vdW-DF2 predicts that acetylacetone (enol) adsorbed on bare Mo(110) (coverage 0.89 per nm², intact) has a length of the shortest adsorbate-to-surface O-Mo bond of 2.10 Å.